DFT results

monoclinic GePt<sub>3</sub>W<sub>2</sub> [Cm] by r²SCAN => density of states within about 0.2 eV of the Fermi energy 0.543 states/eV per atom
tetragonal Co<sub>2</sub>Fe<sub>2</sub>MnPd [P4mm] by PBEsol+DMFT => largest screened d-shell local moment in the paramagnetic phase 3.616 μB, largest instantaneous d-shell magnetic moment 3.760 μB
tetragonal CuLa<sub>3</sub>N<sub>3</sub> [P4/mmm] by MACE-MPA-0 (machine-learned potential) => formation energy from the elements -1.16 eV/atom
trigonal Nb<sub>4</sub>W<sub>5</sub> [P-3m1] by r²SCAN => single-crystal elastic constant C33 360.9 GPa, single-crystal elastic constant C44 107.7 GPa, Poisson's ratio (Voigt–Reuss–Hill average) 0.335, v<sub>L</sub> (polycrystal) 5.111 km/s, aggregate shear-wave velocity V<sub>S</sub> 2.546 km/s, Debye temperature from elastic constants 332.7 K
orthorhombic CCoGeSc [Pmc2<sub>1</sub>] by HSE => volume 14.1 Å^3/atom
monoclinic Cr<sub>3</sub>Ir<sub>7</sub> [C2/m] by MACE-MPA-0 (machine-learned potential) => lowest optical phonon frequency at Γ (imaginary shown as negative) 98.74 cm^-1
orthorhombic AgMnTe<sub>2</sub>Tl [F222] by SevenNet-l3i5 (machine-learned potential) => formation energy from the elements -0.18 eV/atom
UAg2Si2 [I4/mmm] by optB88-vdW => magnetic moment per atom 0.53 μ_B/atom
Bi2Ir2O7 [Fd-3m], -1.5% biaxial strain in the (111) plane by GGA-PBEsol => reflectance at 589 nm 15.24 %, refractive index at a wavelength of 589 nm 2.156, extinction coefficient at 589 nm 0.463, refractive index at a wavelength of 193 nm 1.732, extinction coefficient at 193 nm 1.734
hexagonal Cu<sub>3</sub>V [P6<sub>3</sub>/mmc] by r²SCAN => formation energy from the elements 0.13 eV/atom
monoclinic Au<sub>4</sub>Cr<sub>3</sub>Pt [P2/m], -1.2% uniaxial strain along [100] by r²SCAN => magnetic moment per atom 0.00 μ_B/atom
orthorhombic Cu<sub>2</sub>MgSe<sub>4</sub>Si [Pmn2<sub>1</sub>], -1% uniaxial strain along [010] by HSE => theoretical E<sub>g</sub>^dir 2.164 eV
Ca7In3O2 [Cmmm], at 0.5 GPa by r²SCAN => density of states within about 0.4 eV of the Fermi energy 0.297 states/eV per atom
rhombohedral Ag<sub>6</sub>PS<sub>6</sub>Sb [R3] by MS2 (remark: doubtful: it includes the strain energy of another functional's geometry) => formation energy from the elements -0.06 eV/atom
CrSeSO8 [Cm] by r²SCAN+D3(BJ) => volume 13.0 Å^3/atom
LiH3O2 [C2/m], +1.5% biaxial strain in the (001) plane by r²SCAN+D3(BJ) => conduction-band effective mass 0.55 mₑ
RuO4 [C2/c], -2% biaxial strain in the (100) plane by HSE06+D3(BJ) (remark: doubtful) => hole effective mass (harmonic mean over directions) 2.174 mₑ
Li2PbCrO4 [I-42m] by GGA-PBEsol => formation energy from the elements -1.76 eV/atom
orthorhombic FePt<sub>2</sub>Zn [Pmmm], spins up-up-down by HSE => density of states within about 0.4 eV of the Fermi energy 0.261 states/eV per atom, spin polarisation of the electronic states near the Fermi level -16.28 %, largest local spin magnetic moment μ<sub>spin</sub> 3.602 μB, energy relative to the FM-initialized state 103.5 meV per Fe atom
orthorhombic AlV<sub>2</sub> [Cmcm] by LDA (remark: doubtful: it includes the strain energy of another functional's geometry) => total-energy difference E − E_I4/mmm 42.06 meV per atom
monoclinic PtTe<sub>4</sub>Ti [P2/m] by rev-vdW-DF2 => density of states within about 0.2 eV of the Fermi energy 0.641 states/eV per atom
monoclinic Al<sub>5</sub>Ni<sub>2</sub>Ti [P2/m] by HSE12s => volume 14.0 Å^3/atom
trigonal ClCsGeO<sub>6</sub> [P312], -0.8% uniaxial strain along [11-20] by optB88-vdW (remark: doubtful) => hole effective mass (harmonic mean over directions) 5.629 mₑ
trigonal AlAsInSb [P3m1] by optB88-vdW => single-crystal elastic constant C44 20.04 GPa, Poisson's ratio (Voigt–Reuss–Hill average) 0.276, empirical Vickers hardness estimate 3.809 GPa, v<sub>L</sub> (polycrystal) 4.173 km/s, aggregate shear-wave velocity V<sub>S</sub> 2.322 km/s, Debye temperature from elastic constants 247.7 K